Calculated properties

crystal & space group & case & method & remark & result \\
\hline
alpha-TeO$_2$ & P4$_1$2$_1$2 & - & DFT (PBEsol) & - & CBM effective mass 0.84 m_0 \\
C$_{20}$H$_{18}$N$_4$ & P$\bar{1}$ & - & DFT-LDA & doubtful: it includes the strain energy of another functional's geometry & E$_f$ -0.03 eV/atom \\
Pt$_3$Te$_2$ & R32 & - & RPA@r²SCAN & - & E$_f$ -0.21 eV/atom \\
KLi$_2$LaBi$_2$ & P$\bar{3}$m1 & - & r2SCAN meta-GGA & - & calculated minimum direct band gap 1.415 eV \\
C15 PuRu$_2$ & - & - & r2SCAN meta-GGA & doubtful; without LO-TO splitting & top zone-centre optical mode 266 cm^-1 \\
Mn3Fe3Co2Ni2 & P4mm & -2.25% biaxial strain in the (001) plane & DFT (PBEsol) & doubtful & strain component in the direction normal to (001) 2.067 % \\
WGe$_2$ & P6$_2$22 & - & HSE06 hybrid DFT & - & elastic stiffness constant C$_{44}$ 112.2 GPa; isotropic Poisson ratio (VRH) 0.250; polycrystalline longitudinal sound velocity 5.423 km s⁻¹; transverse sound velocity v$_t$ of the polycrystalline aggregate 3.130 km s⁻¹; Debye temperature from elastic constants 420.1 K \\
MnCo$_3$ & P6$_3$/mmc & - & DFT (PBEsol) & doubtful & spin polarisation of the electronic states near the Fermi level 44.70 % \\
U$_2$Cu$_4$Bi$_5$ & I4/mmm & - & PBEsol+D3(BJ) & not the ground state & DOS near E$_F$ (about ±0.4 eV) 1.323 states/eV per atom; spin polarisation of the electronic states near the Fermi level 68.91 %; maximum spin magnetic moment on a single atom 1.977 μ_B \\
HfTiRuNi & P4mm & - & TM & - & DOS near E$_F$ (about ±0.2 eV) 0.832 states/eV per atom; ⟨v$_F$⟩ 3.247 10⁵ m/s \\
Ti$_2$Ag$_3$ & I4/mmm & pressurized to 15 GPa & AM05 & - & net magnetic moment μ 0.08 μ_B/atom \\
C$_{16}$H$_2$Br$_2$F$_{10}$N$_4$ & P$\bar{1}$ & pressurized to 6 GPa & GW (G₀W₀@HSE06) & - & calculated minimum direct band gap 4.017 eV \\
Hf$_3$Co$_8$Au & R3m & - & MACE-MPA-0 (machine-learned potential) & - & volume per atom 13.5 Å³ per atom \\
C$_3$H$_6$N$_6$O$_5$ & P2$_1$/c & pressurized to 6 GPa & HSE06+D3(BJ) & - & calculated E$_g$ 2.99 eV \\
La$_2$Ir$_3$PdSi$_4$ & P$\bar{4}$m2 & - & r2SCAN meta-GGA & - & lowest optical phonon frequency at Γ (imaginary shown as negative) 74.63 cm^-1 \\
V$_2$PdAgS$_4$ & P312 & - & PET-MAD-S 1.6 (machine-learned potential) & - & incompressibility 102 GPa \\